* CoAl(001)/PbZr0.5Ti0.5O3(001)/CoAl(001) capacitor (P4mm film, Co-terminated electrodes) under short-circuit boundary conditions, 16 cation planes thick, ending in (Zr,Ti)O2 below and PbO above, ordered alloy, CsCl-type CoAl strained to fit the film, abrupt single-domain model, polarized toward the top interface: r²SCAN+rVV10 (remark: not checked against measurements; sensitive to spin) normal component of the electric field within the film (negative if directed against the polarisation) -3.2 MV/cm
* short-circuited capacitor of tetragonal P4mm PbZr0.5Ti0.5O3(001) with TiN(001) electrodes, 16 cation planes thick, ending in (Zr,Ti)O2 below and PbO above, ordered alloy, rock-salt TiN strained to fit the film, abrupt single-domain model, polarized toward the top interface: PBEsol on r²SCAN+rVV10 geometries (remark: not checked against measurements; the electrode is strained by up to 5.5%; sensitive to spin; a band edge may be pinned at the Fermi level) normal component of the electric field within the film (negative if directed against the polarisation) 0.0 MV/cm
* (001)-oriented polar orthorhombic Hf0.5Zr0.5O2 (space group Pca2_1) between short-circuited oxygen-terminated IrO2(100) electrodes, 8 cation planes thick, ordered alloy, rutile IrO2 strained to fit the film, abrupt single-domain model, polarization counted from cubic fluorite, with 1/2 O removed for each outermost cation at its top interface, polarized toward the top interface: TASK on r²SCAN+rVV10 geometries (remark: not checked against measurements; an electrode reconstructed; the film became distorted at an interface) normal component of the electric field within the film (negative if directed against the polarisation) -11.5 MV/cm
* tetragonal-phase (P4mm) PbTiO3(001) with SrO-terminated SrRuO3(001) top and bottom contacts shorted together, 17 cation planes thick, ending in TiO2, cubic perovskite SrRuO3 strained to fit the film, abrupt single-domain model, with Nb in place of all the outermost cations at its top interface, polarized away from the top interface, reached by spontaneous reversal from the opposite polarity: RPBE on r²SCAN+rVV10 geometries (remark: not checked against measurements; sensitive to the k-mesh; carriers spilled into the film in r2SCAN+rVV10, so barriers and fields reflect a pinned band edge, not the interface) normal component of the electric field within the film (negative if directed against the polarisation) -1.8 MV/cm
* (001)-oriented polar orthorhombic Hf0.5Zr0.5O2 (space group Pca2_1) between short-circuited titanium-terminated TiN(111) electrodes, 8-cation-plane film, ordered alloy, TiN (rock salt) strained in-plane to the film, abrupt interfaces, single domain, P referenced to cubic fluorite, top interface short of 1/6 O per outermost cation, P pointing away from the top interface: RPBE on r²SCAN+rVV10 geometries (remark: not checked against measurements; the film became distorted at an interface) normal component of the electric field within the film (negative if directed against the polarisation) -2.7 MV/cm
* Ir(111)/Pca2_1-Hf0.5Zr0.5O2(111)/Ir(111) junction in short circuit, 6 cation planes thick, ordered alloy, fcc Ir strained to fit the film, abrupt single-domain model, polarization counted from cubic fluorite, with 1 O added for each outermost cation at its top interface, polarized toward the top interface: TASK on r²SCAN+rVV10 geometries (remark: not checked against measurements) normal component of the electric field within the film (negative if directed against the polarisation) 7.2 MV/cm
* a shorted capacitor of wurtzite Al0.67Sc0.33N (0001) between Ti-ended TiN(111) electrodes, 8 cation planes thick, ordered alloy with zigzag chains of the rarer cation, rock-salt TiN strained to fit the film, single domain, with 1/3 F added for each outermost cation at its top interface, polarized away from the top interface: PBEsol on r²SCAN+rVV10 geometries (remark: not checked against measurements; the electrode is strained by up to 5.6%; an interface reacted; a band edge is near the Fermi level in r2SCAN+rVV10, so carriers may spill into the film) normal component of the electric field within the film (negative if directed against the polarisation) 8.2 MV/cm
* slab of Pca2_1 Hf0.5Zr0.5O2(001) in contact on both sides with the Si face of short-circuited CoSi2(001) electrodes, 8 cation planes thick, ordered alloy, fluorite-type CoSi2 strained to fit the film, abrupt single-domain model, polarization counted from cubic fluorite, with 1/2 F added for each outermost cation at its top interface, polarized toward the top interface: LDA on r²SCAN+rVV10 geometries (remark: not checked against measurements; the electrode is strained by up to 5.1%) normal component of the electric field within the film (negative if directed against the polarisation) 0.2 MV/cm
* a shorted capacitor of tetragonal (P4mm) PbZr0.5Ti0.5O3 (001) between Al(001) electrodes, 16 cation planes thick, ending in (Zr,Ti)O2 below and PbO above, ordered alloy, fcc Al strained to fit the film, abrupt single-domain model, polarized away from the top interface: r²SCAN+rVV10 (remark: not checked against measurements) normal component of the electric field within the film (negative if directed against the polarisation) -1.8 MV/cm
* short-circuited Mo(110)/Pca2_1-ZrO2(001)/Mo(110) heterostructure, 8 cation planes thick, bcc Mo strained to fit the film, abrupt single-domain model, polarization counted from cubic fluorite, with 1/2 H added for each outermost cation at its top interface, polarized toward the top interface: r²SCAN+rVV10 (remark: not checked against measurements) normal component of the electric field within the film (negative if directed against the polarisation) -0.6 MV/cm
* a shorted capacitor of polar (Pca21) ZrO2 (111) between Ru(0001) electrodes, 6 cation planes thick, hcp Ru strained to fit the film, abrupt single-domain model, polarization counted from cubic fluorite, with 1/2 H added for each outermost cation at its top interface, polarized toward the top interface: LDA on r²SCAN+rVV10 geometries (remark: not checked against measurements) normal component of the electric field within the film (negative if directed against the polarisation) 0.5 MV/cm
* RhAl(001)/KNbO3(001)/RhAl(001) capacitor (P4mm film, Rh-terminated electrodes) under short-circuit boundary conditions, thickness 16 cation planes, NbO2 at the lower interface and KO at the upper, CsCl-type RhAl electrodes at the film's in-plane lattice constant, abrupt interfaces, one domain, P↑ pointing at the top interface: RPBE on r²SCAN+rVV10 geometries (remark: not checked against measurements; the electrode is strained by up to 5.6%; sensitive to the k-mesh; carriers spilled into the film in r2SCAN+rVV10, so barriers and fields reflect a pinned band edge, not the interface) normal component of the electric field within the film (negative if directed against the polarisation) -0.6 MV/cm
* Hf0.5Zr0.5O2(001) thin-film capacitor (polar Pca2_1 phase) with HfN(001) electrodes at zero bias (short circuit), t_FE = 8 cation layers, ordered cations, B1-HfN strained to the FE lattice, abrupt monodomain model, P vs. cubic fluorite: LDA on r²SCAN+rVV10 geometries (remark: not checked against measurements; the film became distorted at an interface) normal component of the electric field within the film (negative if directed against the polarisation) -5.2 MV/cm
* a shorted capacitor of polar (Pca21) HfO2 (111) between Ru(0001) electrodes, 6 cation planes thick, hcp Ru strained to fit the film, abrupt single-domain model, polarization counted from cubic fluorite, with 1/2 H added for each outermost cation at its top interface, polarized toward the top interface: LDA on r²SCAN+rVV10 geometries (remark: not checked against measurements) normal component of the electric field within the film (negative if directed against the polarisation) 0.7 MV/cm
* short-circuited Al/PbTiO3/Al heterostructure (tetragonal P4mm film, all layers (001)-oriented), 16 cation planes thick, ending in TiO2 below and PbO above, fcc Al strained to fit the film, abrupt single-domain model, polarized away from the top interface: LDA on r²SCAN+rVV10 geometries (remark: not checked against measurements; an electrode reconstructed; sensitive to the k-mesh; carriers spilled into the film in r2SCAN+rVV10, so barriers and fields reflect a pinned band edge, not the interface) normal component of the electric field within the film (negative if directed against the polarisation) -2.3 MV/cm
* wurtzite-phase AlN (0001) layer between two grounded Ru (0001) contacts, 8 cation planes thick, hcp Ru strained to fit the film, abrupt single-domain model, with 1/3 N added for each outermost cation at its top interface, polarized away from the top interface: TASK on r²SCAN+rVV10 geometries (remark: not checked against measurements) normal component of the electric field within the film (negative if directed against the polarisation) 4.2 MV/cm
* wurtzite AlN(0001) capacitor with short-circuited Cr(001) electrodes, 8 cation monolayers, single-domain state, abrupt contacts to body-centred cubic Cr strained onto the film: r²SCAN+rVV10 (remark: not checked against measurements; sensitive to spin) normal component of the electric field within the film (negative if directed against the polarisation) 0.0 MV/cm
* a shorted capacitor of polar (Pca21) ZrO2 (001) between B-ended ZrB2(0001) electrodes, 8 cation planes thick, AlB2-type ZrB2 strained to fit the film, abrupt single-domain model, polarization counted from cubic fluorite: r²SCAN+rVV10 (remark: not checked against measurements) normal component of the electric field within the film (negative if directed against the polarisation) 2.8 MV/cm
* a shorted capacitor of polar (Pca21) Hf0.5Zr0.5O2 (111) between Pt(111) electrodes, 6 cation planes thick, ordered alloy, fcc Pt strained to fit the film, abrupt single-domain model, polarization counted from cubic fluorite, with 1/2 O removed and 1/2 N added for each outermost cation at its top interface, polarized toward the top interface: RPBE on r²SCAN+rVV10 geometries (remark: not checked against measurements; an electrode reconstructed) normal component of the electric field within the film (negative if directed against the polarisation) -1.1 MV/cm
* short-circuited Mo(110)/Pca2_1-Hf0.5Zr0.5O2(001)/Mo(110) heterostructure, 8 cation planes thick, ordered alloy, bcc Mo strained to fit the film, abrupt single-domain model, polarization counted from cubic fluorite, with 1/2 O removed and 1/2 F added for each outermost cation at its top interface, polarized away from the top interface: RPBE on r²SCAN+rVV10 geometries (remark: not checked against measurements) normal component of the electric field within the film (negative if directed against the polarisation) 0.2 MV/cm
* wurtzite Al0.67Sc0.33N(0001) capacitor with short-circuited Pt(111) electrodes, 8 cation planes thick, ordered alloy with zigzag chains of the rarer cation, fcc Pt strained to fit the film, abrupt single-domain model, with Sc in place of all the outermost cations at its top interface, polarized toward the top interface: r²SCAN+rVV10 (remark: not checked against measurements) normal component of the electric field within the film (negative if directed against the polarisation) 6.3 MV/cm
* wurtzite Al0.67Sc0.33N(0001) capacitor with short-circuited Mo(110) electrodes, 8 cation planes thick, ordered alloy with zigzag chains of the rarer cation, bcc Mo strained to fit the film, single domain, with Si in place of all the outermost cations at its top interface, polarized away from the top interface: LDA on r²SCAN+rVV10 geometries (remark: not checked against measurements; an interface reacted) normal component of the electric field within the film (negative if directed against the polarisation) 3.0 MV/cm
* a shorted capacitor of polar (Pca21) Hf0.5Zr0.5O2 (001) between VN(110) electrodes, 8 cation planes thick, ordered alloy, rock-salt VN strained to fit the film, single domain, polarization counted from cubic fluorite: LDA on r²SCAN+rVV10 geometries (remark: not checked against measurements; the electrode is strained by up to 6.4%; an electrode reconstructed; an interface reacted) normal component of the electric field within the film (negative if directed against the polarisation) -0.6 MV/cm
* a shorted capacitor of polar (Pca21) Hf0.5Zr0.5O2 (001) between CoAl(110) electrodes, 8 cation planes thick, ordered alloy, CsCl-type CoAl strained to fit the film, abrupt single-domain model, polarization counted from cubic fluorite: LDA on r²SCAN+rVV10 geometries (remark: not checked against measurements; the electrode is strained by up to 6.9%; sensitive to spin) normal component of the electric field within the film (negative if directed against the polarisation) 6.3 MV/cm
* shorted capacitor of tetragonal (P42/nmc) HfO2 (100) between RuAl(110) electrodes, 8 cation planes thick, clamped to the polar phase's lattice, pseudocubic indices, fourfold axis in the plane along the polar phase's long axis, CsCl-type RuAl strained to fit the film, abrupt single-domain model: TASK on r²SCAN+rVV10 geometries (remark: not checked against measurements; the film's middle turned polar) electric field across the film thickness (magnitude) 1.1 MV/cm
* a shorted capacitor of polar (Pca21) HfO2 (001) between Mo(110) electrodes, 8 cation planes thick, bcc Mo strained to fit the film, abrupt single-domain model, polarization counted from cubic fluorite, with 1/2 H added for each outermost cation at its top interface, polarized toward the top interface: PBEsol on r²SCAN+rVV10 geometries (remark: not checked against measurements) normal component of the electric field within the film (negative if directed against the polarisation) 1.8 MV/cm
* shorted capacitor with Ta-ended TaN(111) electrodes on both sides of monoclinic (P21/c) HfO2 (001), 8 cation planes thick, clamped to the polar phase's lattice, twofold axis a along the polar phase's long axis, rock-salt TaN strained to fit the film, abrupt single-domain model: r²SCAN+rVV10 (remark: not checked against measurements) electric field across the film thickness (magnitude) 0.0 MV/cm
* short-circuited W(110)/Pca2_1-Hf0.5Zr0.5O2(001)/W(110) heterostructure, film 8 cation planes thick, ordered alloy, bcc W coherently strained to the film, abrupt single-domain model, polarization relative to cubic fluorite, Ta for every outermost cation and 1/2 O added per outermost cation at the top interface, polarized away from the top interface: RPBE on r²SCAN+rVV10 geometries (remark: not checked against measurements) normal component of the electric field within the film (negative if directed against the polarisation) 0.1 MV/cm
* (001)-oriented polar orthorhombic Hf0.5Zr0.5O2 (space group Pca2_1) between short-circuited tantalum-terminated TaN(111) electrodes, 8 cation planes thick, ordered alloy, rock-salt TaN strained to fit the film, abrupt single-domain model, polarization counted from cubic fluorite, with 1 O removed for each outermost cation at its top interface, polarized toward the top interface: PBEsol on r²SCAN+rVV10 geometries (remark: not checked against measurements; an electrode reconstructed) normal component of the electric field within the film (negative if directed against the polarisation) -1.9 MV/cm
* (001)-oriented polar orthorhombic Hf0.5Zr0.5O2 (space group Pca2_1) between short-circuited tungsten-terminated WN(0001) electrodes, 8-cation-layer film, cation-ordered, WN electrodes (NiAs structure) strained to the film's lattice, monodomain, sharp interfaces, polarization referenced to the cubic fluorite phase: RPBE on r²SCAN+rVV10 geometries (remark: not checked against measurements; the electrode is strained by up to 7.2%; sensitive to spin) normal component of the electric field within the film (negative if directed against the polarisation) 0.9 MV/cm
* ferroelectric orthorhombic (Pca2_1) HfO2 (001) film sandwiched between short-circuited LaO-terminated LaNiO3(001) electrodes, 8-cation-plane film, cubic perovskite LaNiO3 lattice-matched to the film, atomically abrupt single-domain model, cubic fluorite (Fm-3m) reference for P: LDA on r²SCAN+rVV10 geometries (remark: not checked against measurements; the electrode is strained by up to 6.6%; an electrode reconstructed) normal component of the electric field within the film (negative if directed against the polarisation) -1.9 MV/cm
* (001)-oriented polar orthorhombic ZrO2 (space group Pca2_1) between short-circuited titanium-terminated TiN(111) electrodes, 8 cation planes thick, rock-salt TiN strained to fit the film, abrupt single-domain model, polarization counted from cubic fluorite, with 1 O added for each outermost cation at its top interface, polarized toward the top interface: RPBE on r²SCAN+rVV10 geometries (remark: not checked against measurements) normal component of the electric field within the film (negative if directed against the polarisation) 1.2 MV/cm